Calculated properties

## BaIr2Sb2 (space group I4/mmm)
rVV10 results
average DOS within approximately ±0.2 eV of the Fermi level: 0.562 states/eV per atom

## MoPt2 (space group Immm), -0.8% biaxial strain in the (100) plane
HISS results
lowest q = 0 optical phonon frequency ν_opt (minus sign if imaginary): 119.7 cm-1